1. UPr3O6Cl3 (space group P6_3/m, No. 176): DFT (r2SCAN) ΔHf -3.35 eV/atom
2. SrGa2Sb2 (strontium gallium antimonide) (space group R-3m, No. 166): r2SCAN+rVV10 ΔHf -0.58 eV/atom
3. NaLi2Cl3 (sodium lithium chloride) (space group I4/mmm, No. 139): DFT (r2SCAN) ΔHf -2.05 eV/atom
4. Cs3RbHg2Cl8 (space group P-3m1): r2SCAN+rVV10 ΔHf -1.66 eV/atom